Relaxed structures from a DFT study of Te on Ge's site at the 90° Shockley partial in Ge (Fd-3m)

They can include metastable forms and reference structures, such as a clean host or a free molecule. Learned potentials proposed many of the starting structures, and made any amorphous part.

The defect in the dipole's cell (Ge575Te), relaxed in r2SCAN:
576
Lattice="19.6782 -19.7375 0.0104 21.9969 19.7375 -0.0297 0 0 16.0607" pbc="T T T"
Ge 20.507 -16.85 0.018
Ge 22.788 -16.015 0.014
Ge 15.738 -13.564 0.021
Ge 22.695 -13.558 0.013
Ge 18.055 -12.736 0.021
Ge 24.973 -12.692 0.008
Ge 11.021 -10.298 0.023
Ge 18.023 -10.269 0.017
Ge 24.944 -10.251 0.007
Ge 13.353 -9.453 0.003
Ge 20.344 -9.451 0.014
Ge 20.373 -6.99 0.014
Ge 27.264 -6.995 -0.001
Ge 15.732 -6.159 0.007
Ge 22.697 -6.167 0.011
Ge 29.57 -6.191 0.02
Ge 8.621 -6.138 0.007
Ge 15.832 -3.691 0.005
Ge 22.803 -3.707 0.011
Ge 29.606 -3.746 0.031
Ge 3.83 -2.869 0.013
Ge 18.203 -2.883 0.006
Ge 25.135 -2.886 0.004
Ge 18.52 -0.432 0.008
Ge 1.129 0.421 0.03
Ge 20.854 0.409 -0.008
Ge 35.529 2.823 0.013
Ge 21.155 2.86 0
Ge 14.355 3.017 0.01
Ge 23.502 3.689 0.001
Ge 37.829 3.709 0.003
Ge 16.658 3.759 -0.001
Ge 30.66 6.081 0.02
Ge 16.715 6.195 0.001
Ge 23.621 6.15 0.003
Ge 33.005 6.934 -0.002
Ge 19.02 7.002 -0.002
Ge 25.959 6.971 0.001
Ge 19.041 9.449 -0.003
Ge 25.999 9.44 0
Ge 12.149 9.456 -0.016
Ge 14.446 10.257 0.022
Ge 21.34 10.29 0.003
Ge 28.329 10.265 0.01
Ge 21.318 12.748 -0.013
Ge 28.3 12.743 -0.009
Ge 16.712 13.513 -0.018
Ge 23.621 13.575 -0.013
Ge 23.524 16.036 -0.018
Ge 18.887 16.847 -0.014
Ge 3.495 -0.407 0.077
Ge 7.951 0.454 0.064
Ge 30.629 3.58 0.051
Ge 14.426 12.689 0.056
Ge 31.915 -2.982 0.158
Ge 13.925 0.639 0.27
Ge 32.478 -0.642 0.69
Ge 11.604 0.649 1.296
Ge 34.789 -0.626 1.728
Ge 11.04 3.001 1.833
Ge 12.201 -6.08 1.945
Ge 12.235 -3.577 1.868
Ge 24.339 0.398 1.941
Ge 8.714 7.068 1.935
Ge 17.05 -16.848 2.027
Ge 19.343 -16.012 2.028
Ge 19.236 -13.555 2.024
Ge 26.123 -13.525 1.999
Ge 14.509 -12.792 2.028
Ge 21.538 -12.731 2.02
Ge 14.511 -10.297 2.016
Ge 21.502 -10.275 2.017
Ge 28.37 -10.249 1.982
Ge 16.845 -9.462 2.028
Ge 30.68 -9.493 1.999
Ge 9.848 -9.434 2.029
Ge 23.804 -9.441 2.017
Ge 30.677 -7.075 2.01
Ge 16.876 -6.983 2.026
Ge 23.831 -6.991 2.017
Ge 9.851 -6.926 2.009
Ge 19.22 -6.172 2.024
Ge 26.14 -6.174 2.01
Ge 5.035 -3.681 2.025
Ge 19.326 -3.706 2.024
Ge 26.234 -3.724 2.012
Ge 35.214 -3.016 2.009
Ge 21.673 -2.881 2.015
Ge 28.543 -2.914 2.049
Ge 7.356 -2.822 2.036
Ge 14.677 -2.816 1.99
Ge 28.805 -0.455 1.968
Ge 21.967 -0.428 1.991
Ge 17.491 0.42 2.037
Ge 39.368 0.427 1.988
Ge 4.266 2.89 2.013
Ge 17.718 2.875 2.009
Ge 24.664 2.85 1.992
Ge 34.177 3.534 2.011
Ge 27.057 3.639 1.992
Ge 20.04 3.698 2.006
Ge 6.51 3.771 1.977
Ge 13.269 3.896 1.991
Ge 27.139 6.121 1.995
Ge 34.168 6.054 2.001
Ge 20.148 6.154 1.999
Ge 13.293 6.301 2.005
Ge 29.499 6.921 2.042
Ge 15.602 7.034 2.008
Ge 22.465 6.989 2.001
Ge 29.519 9.425 2.012
Ge 15.602 9.461 2.02
Ge 22.509 9.452 1.997
Ge 17.893 10.285 2
Ge 24.827 10.285 1.997
Ge 17.861 12.728 2.001
Ge 24.804 12.752 1.992
Ge 20.145 13.566 1.992
Ge 27.122 13.588 1.996
Ge 20.048 16.017 1.987
Ge 22.327 16.856 1.986
Ge 22.016 19.318 2
Ge 32.963 -6.278 2.101
Ge 15.179 -0.388 2.08
Ge 4.672 0.44 2.082
Ge 31.721 2.757 2.12
Ge 32.95 -3.856 2.165
Ge 7.086 -0.352 2.188
Ge 31.095 0.354 2.426
Ge 11.743 -0.358 3.598
Ge 35.755 0.357 3.832
Ge 11.13 -2.764 3.905
Ge 38.17 -0.426 3.934
Ge 27.66 0.378 3.945
Ge 9.887 3.855 3.855
Ge 9.869 6.277 3.918
Ge 20.515 -16.846 4.033
Ge 22.794 -16.007 4.031
Ge 15.73 -13.583 4.028
Ge 22.691 -13.558 4.027
Ge 18.049 -12.75 4.031
Ge 24.977 -12.727 4.018
Ge 11.017 -10.304 4.028
Ge 18.024 -10.284 4.029
Ge 24.936 -10.285 4.019
Ge 20.344 -9.462 4.026
Ge 27.228 -9.467 4
Ge 13.342 -9.428 4.014
Ge 20.375 -7.001 4.025
Ge 27.231 -7.041 4.014
Ge 13.354 -6.924 3.986
Ge 29.539 -6.306 4.015
Ge 22.693 -6.17 4.023
Ge 8.688 -6.053 4.026
Ge 15.715 -6.131 4.031
Ge 29.568 -3.902 4.031
Ge 36.328 -3.766 4.042
Ge 22.798 -3.714 4.018
Ge 15.788 -3.65 4.034
Ge 8.672 -3.532 4.013
Ge 3.801 -2.877 4.022
Ge 18.182 -2.868 4.033
Ge 25.12 -2.892 4.014
Ge 3.477 -0.415 4.029
Ge 25.35 -0.437 3.986
Ge 1.15 0.431 4.008
Ge 20.872 0.406 4.034
Ge 28.172 2.807 4.035
Ge 35.493 2.828 3.987
Ge 14.292 2.905 3.972
Ge 21.167 2.86 4.006
Ge 7.622 3.018 4.01
Ge 16.603 3.707 4.01
Ge 23.515 3.686 4.001
Ge 37.814 3.687 3.997
Ge 16.693 6.159 4.01
Ge 23.632 6.154 3.994
Ge 33.005 6.925 4.018
Ge 19.001 6.981 3.998
Ge 25.973 6.975 3.998
Ge 12.156 7.072 4.009
Ge 19.029 9.431 3.998
Ge 12.141 9.49 4.016
Ge 26.016 9.455 3.989
Ge 14.451 10.248 4.031
Ge 21.326 10.282 3.985
Ge 28.351 10.298 4.01
Ge 21.308 12.739 3.995
Ge 28.347 12.794 3.993
Ge 16.709 13.53 4.016
Ge 23.609 13.566 3.99
Ge 23.504 16.023 3.99
Ge 18.89 16.863 3.989
Ge 18.499 -0.416 4.083
Ge 14.035 0.446 4.057
Ge 30.653 6.075 4.08
Ge 14.441 12.668 4.074
Ge 31.796 -3.004 4.188
Ge 30.613 3.572 4.156
Ge 8.052 0.63 4.292
Ge 31.236 -0.653 4.728
Ge 10.361 0.639 5.331
Ge 28.915 -0.648 5.755
Ge 39.349 0.415 5.942
Ge 10.92 2.98 5.862
Ge 17.022 -16.86 6.038
Ge 19.324 -16.026 6.041
Ge 19.225 -13.566 6.041
Ge 26.122 -13.509 6.039
Ge 14.556 -12.742 6.037
Ge 21.529 -12.742 6.037
Ge 14.53 -10.265 6.02
Ge 21.492 -10.286 6.036
Ge 28.38 -10.259 6.001
Ge 23.794 -9.459 6.027
Ge 30.678 -9.46 6.035
Ge 9.852 -9.441 6.037
Ge 16.861 -9.448 6.033
Ge 16.889 -6.98 6.027
Ge 23.814 -7.012 6.031
Ge 30.673 -7.04 6.047
Ge 9.851 -6.935 6.029
Ge 19.23 -6.171 6.031
Ge 26.119 -6.207 6.022
Ge 12.197 -6.087 6.01
Ge 26.179 -3.772 6.026
Ge 5.02 -3.698 6.016
Ge 19.338 -3.711 6.027
Ge 12.22 -3.586 5.977
Ge 28.481 -3.025 6.013
Ge 21.685 -2.882 6.029
Ge 35.164 -2.916 6.028
Ge 7.322 -2.816 6.011
Ge 21.983 -0.432 6.034
Ge 34.892 -0.449 5.957
Ge 24.316 0.407 6.016
Ge 4.272 2.903 6.027
Ge 17.699 2.865 6.019
Ge 24.644 2.858 6.013
Ge 13.23 3.739 5.989
Ge 20.032 3.681 6.01
Ge 27.015 3.677 6.023
Ge 34.318 3.664 6.033
Ge 6.521 3.795 6.038
Ge 20.136 6.142 5.998
Ge 27.125 6.147 6.011
Ge 34.235 6.14 6.021
Ge 13.261 6.184 5.999
Ge 8.73 7.047 5.954
Ge 15.567 6.986 6.018
Ge 22.457 6.967 5.996
Ge 15.57 9.425 6.032
Ge 22.524 9.43 5.954
Ge 29.517 9.449 6.019
Ge 17.865 10.255 5.99
Ge 24.835 10.284 5.993
Ge 17.859 12.698 6.009
Ge 24.803 12.748 5.986
Ge 20.13 13.585 5.983
Ge 27.121 13.575 5.998
Ge 20.051 16.042 5.998
Ge 22.338 16.863 5.998
Ge 22.038 19.328 5.979
Ge 32.971 -6.264 6.087
Ge 32.949 -3.843 6.147
Ge 14.631 -2.818 6.067
Ge 6.806 -0.379 6.121
Ge 4.503 0.438 6.061
Ge 17.317 0.421 6.092
Ge 31.996 2.797 6.143
Ge 29.477 6.96 6.056
Ge 14.891 -0.35 6.196
Ge 32.614 0.386 6.443
Ge 10.227 -0.387 7.608
Ge 21.22 10.376 7.806
Ge 10.853 -2.797 7.91
Ge 27.947 0.338 7.858
Ge 36.036 0.386 7.931
Ge 9.89 3.843 7.904
Ge 20.507 -16.85 8.048
Ge 22.788 -16.015 8.044
Ge 22.695 -13.558 8.043
Ge 24.973 -12.692 8.039
Ge 11.016 -10.298 8.048
Ge 18.022 -10.27 8.047
Ge 24.945 -10.251 8.037
Ge 13.35 -9.453 8.03
Ge 20.343 -9.451 8.044
Ge 27.246 -9.433 8.01
Ge 13.378 -6.966 8.002
Ge 20.373 -6.99 8.044
Ge 27.265 -6.994 8.03
Ge 15.73 -6.16 8.037
Ge 22.697 -6.167 8.04
Ge 8.625 -6.135 8.035
Ge 36.317 -3.787 8.01
Ge 8.532 -3.659 8.019
Ge 15.829 -3.692 8.034
Ge 22.802 -3.706 8.04
Ge 3.833 -2.864 8.04
Ge 18.201 -2.886 8.036
Ge 25.134 -2.883 8.032
Ge 18.517 -0.435 8.037
Ge 25.521 -0.44 7.961
Ge 38.34 -0.425 7.986
Ge 20.851 0.404 8.02
Ge 28.218 2.805 7.987
Ge 35.527 2.823 8.042
Ge 7.673 2.922 8.02
Ge 21.148 2.855 8.022
Ge 14.352 3.015 8.039
Ge 23.501 3.667 8.026
Ge 37.829 3.708 8.033
Ge 16.656 3.755 8.025
Ge 23.642 6.125 7.975
Ge 30.66 6.082 8.046
Ge 16.706 6.192 8.028
Ge 9.863 6.263 7.962
Ge 33.005 6.935 8.027
Ge 12.161 7.037 8.002
Ge 19.018 6.986 8.004
Ge 25.976 6.96 8.032
Ge 18.979 9.435 8.013
Ge 26.03 9.43 7.975
Ge 12.15 9.456 8.013
Ge 14.447 10.258 8.046
Ge 28.351 10.274 8.034
Ge 21.31 12.816 8
Ge 28.303 12.751 8.012
Ge 16.707 13.516 8.005
Ge 23.635 13.584 7.992
Ge 23.524 16.046 8.009
Ge 18.886 16.847 8.009
Ge 15.737 -13.564 8.051
Ge 18.054 -12.736 8.051
Ge 29.571 -6.191 8.05
Ge 29.606 -3.746 8.062
Ge 3.495 -0.403 8.106
Ge 1.129 0.422 8.059
Ge 7.952 0.457 8.092
Ge 30.628 3.58 8.078
Ge 14.423 12.689 8.085
Ge 31.915 -2.982 8.189
Ge 13.924 0.637 8.3
Ge 32.478 -0.642 8.72
Ge 11.603 0.65 9.326
Ge 34.789 -0.626 9.759
Ge 12.232 -3.58 9.898
Ge 11.04 3.001 9.864
Ge 26.124 -13.524 10.03
Ge 21.537 -12.731 10.05
Ge 14.506 -10.297 10.046
Ge 21.502 -10.275 10.047
Ge 28.373 -10.248 10.013
Ge 30.685 -9.493 10.03
Ge 23.804 -9.441 10.047
Ge 30.677 -7.075 10.041
Ge 23.83 -6.99 10.047
Ge 9.85 -6.926 10.04
Ge 26.139 -6.172 10.039
Ge 12.2 -6.082 9.976
Ge 26.232 -3.72 10.042
Ge 35.214 -3.015 10.04
Ge 21.672 -2.882 10.045
Ge 14.672 -2.822 10.021
Ge 28.804 -0.454 9.998
Ge 21.965 -0.428 10.022
Ge 24.338 0.393 9.971
Ge 39.366 0.424 10.019
Ge 24.666 2.845 10.024
Ge 4.267 2.891 10.043
Ge 17.7 2.856 10.038
Ge 34.175 3.534 10.04
Ge 27.061 3.63 10.023
Ge 20.024 3.658 10.038
Ge 6.512 3.772 10.007
Ge 13.27 3.895 10.021
Ge 20.085 6.113 10.029
Ge 27.153 6.111 10.024
Ge 34.166 6.054 10.031
Ge 13.293 6.3 10.035
Ge 22.458 6.718 10.037
Ge 15.603 7.032 10.038
Ge 8.715 7.069 9.965
Ge 29.523 9.423 10.044
Ge 15.592 9.459 10.05
Te 22.504 9.458 10.023
Ge 17.879 10.297 10.028
Ge 25.08 10.385 10.033
Ge 17.847 12.738 10.03
Ge 24.819 12.825 10.022
Ge 20.129 13.578 10.02
Ge 27.154 13.613 10.027
Ge 20.047 16.029 10.017
Ge 22.329 16.857 10.017
Ge 22.017 19.319 10.03
Ge 17.049 -16.85 10.058
Ge 19.342 -16.012 10.058
Ge 19.235 -13.555 10.055
Ge 14.508 -12.792 10.058
Ge 16.842 -9.463 10.057
Ge 9.851 -9.434 10.059
Ge 16.874 -6.984 10.057
Ge 32.963 -6.278 10.132
Ge 19.219 -6.173 10.054
Ge 5.046 -3.659 10.054
Ge 19.324 -3.707 10.054
Ge 28.543 -2.914 10.079
Ge 7.369 -2.812 10.068
Ge 15.173 -0.397 10.11
Ge 4.675 0.442 10.111
Ge 17.482 0.405 10.068
Ge 29.508 6.919 10.073
Ge 32.95 -3.856 10.195
Ge 7.092 -0.344 10.219
Ge 31.718 2.759 10.151
Ge 31.095 0.354 10.455
Ge 11.742 -0.358 11.629
Ge 11.133 -2.764 11.937
Ge 35.755 0.356 11.863
Ge 9.888 3.856 11.887
Ge 9.87 6.278 11.948
Ge 24.977 -12.727 12.049
Ge 24.937 -10.284 12.049
Ge 27.229 -9.466 12.03
Ge 13.341 -9.428 12.046
Ge 27.23 -7.04 12.044
Ge 13.354 -6.925 12.017
Ge 29.539 -6.306 12.046
Ge 22.797 -3.714 12.049
Ge 8.676 -3.529 12.047
Ge 25.118 -2.891 12.045
Ge 25.348 -0.436 12.02
Ge 38.17 -0.429 11.968
Ge 1.15 0.43 12.04
Ge 27.659 0.376 11.976
Ge 35.492 2.827 12.018
Ge 14.29 2.903 12.004
Ge 21.162 2.854 12.046
Ge 7.623 3.021 12.042
Ge 16.601 3.701 12.043
Ge 23.519 3.656 12.043
Ge 37.813 3.686 12.027
Ge 16.685 6.154 12.044
Ge 33.006 6.925 12.05
Ge 25.994 6.962 12.028
Ge 12.158 7.072 12.041
Ge 18.973 9.414 12.035
Ge 12.144 9.49 12.049
Ge 21.305 12.8 12.034
Ge 28.353 12.8 12.034
Ge 23.625 13.575 12.045
Ge 23.507 16.033 12.025
Ge 18.892 16.859 12.028
Ge 20.515 -16.846 12.064
Ge 22.794 -16.007 12.061
Ge 15.729 -13.583 12.059
Ge 22.691 -13.558 12.057
Ge 18.048 -12.75 12.061
Ge 11.015 -10.304 12.062
Ge 18.022 -10.284 12.058
Ge 20.342 -9.462 12.056
Ge 20.373 -7.001 12.055
Ge 22.692 -6.17 12.053
Ge 15.714 -6.132 12.062
Ge 8.695 -6.05 12.06
Ge 29.567 -3.902 12.062
Ge 36.327 -3.764 12.074
Ge 15.787 -3.652 12.065
Ge 3.806 -2.873 12.055
Ge 18.181 -2.871 12.065
Ge 3.479 -0.412 12.061
Ge 18.496 -0.42 12.116
Ge 14.034 0.443 12.088
Ge 20.87 0.399 12.067
Ge 28.174 2.804 12.069
Ge 23.657 6.122 12.084
Ge 30.656 6.073 12.115
Ge 18.999 6.962 12.051
Ge 26.055 9.443 12.079
Ge 14.455 10.248 12.069
Ge 28.383 10.305 12.054
Ge 14.44 12.668 12.106
Ge 16.707 13.531 12.055
Ge 31.796 -3.004 12.218
Ge 30.614 3.571 12.191
Ge 21.214 10.361 12.245
Ge 8.054 0.634 12.325
Ge 31.236 -0.652 12.758
Ge 10.362 0.64 13.364
Ge 28.915 -0.648 13.786
Ge 10.921 2.981 13.894
Ge 28.38 -10.259 14.032
Ge 12.198 -6.088 14.042
Ge 12.221 -3.587 14.01
Ge 28.48 -3.025 14.043
Ge 7.323 -2.816 14.043
Ge 34.892 -0.45 13.989
Ge 39.349 0.414 13.974
Ge 13.231 3.739 14.022
Ge 20.033 3.68 14.05
Ge 13.262 6.184 14.031
Ge 8.73 7.048 13.984
Ge 17.861 12.696 14.042
Ge 24.804 12.748 14.045
Ge 27.122 13.574 14.038
Ge 20.053 16.037 14.04
Ge 22.338 16.862 14.037
Ge 22.038 19.327 14.011
Ge 17.021 -16.86 14.069
Ge 19.323 -16.026 14.071
Ge 19.224 -13.566 14.071
Ge 26.122 -13.509 14.07
Ge 14.556 -12.742 14.068
Ge 21.529 -12.742 14.067
Ge 14.53 -10.265 14.051
Ge 21.491 -10.286 14.066
Ge 23.793 -9.459 14.057
Ge 30.679 -9.46 14.066
Ge 9.856 -9.441 14.076
Ge 16.861 -9.448 14.064
Ge 16.889 -6.98 14.058
Ge 23.813 -7.012 14.061
Ge 30.673 -7.039 14.078
Ge 9.853 -6.936 14.064
Ge 32.971 -6.263 14.12
Ge 19.23 -6.171 14.062
Ge 26.118 -6.207 14.053
Ge 26.179 -3.772 14.057
Ge 5.021 -3.698 14.051
Ge 19.339 -3.712 14.059
Ge 21.685 -2.883 14.06
Ge 35.164 -2.916 14.061
Ge 14.632 -2.818 14.099
Ge 21.983 -0.434 14.069
Ge 4.503 0.437 14.094
Ge 17.317 0.42 14.125
Ge 24.317 0.404 14.054
Ge 4.272 2.903 14.058
Ge 17.699 2.864 14.054
Ge 24.65 2.852 14.063
Ge 27.017 3.675 14.055
Ge 34.319 3.663 14.065
Ge 6.521 3.795 14.07
Ge 20.137 6.142 14.055
Ge 27.127 6.145 14.06
Ge 34.235 6.139 14.053
Ge 15.568 6.985 14.056
Ge 22.459 6.963 14.056
Ge 29.479 6.958 14.089
Ge 15.574 9.425 14.074
Ge 22.529 9.426 14.088
Ge 29.524 9.445 14.07
Ge 17.872 10.253 14.061
Ge 24.838 10.283 14.053
Ge 20.134 13.579 14.056
Ge 32.949 -3.842 14.177
Ge 6.806 -0.379 14.151
Ge 14.891 -0.351 14.228
Ge 31.998 2.796 14.177
Ge 32.614 0.385 14.475
Ge 10.227 -0.389 15.64
Ge 10.852 -2.799 15.942
Ge 27.947 0.339 15.89
Ge 9.889 3.842 15.935
Ge 27.244 -9.433 16.04
Ge 13.38 -6.965 16.033
Ge 36.318 -3.79 16.041
Ge 25.523 -0.444 15.996
Ge 38.34 -0.426 16.019
Ge 36.036 0.386 15.962
Ge 28.218 2.806 16.022
Ge 9.862 6.263 15.992
Ge 12.16 7.036 16.034
Ge 8.53 -3.663 16.052
Ge 7.672 2.92 16.052
